Calculated properties

Task: estimate the PET-OMat-S (machine-learned potential) result for AlB₃N₄ [P-4m2] (+3% (110) biaxial strain).
Answer: strain energy 23.46 meV per atom and ⟨σ_∥⟩ (tension positive) 17.31 GPa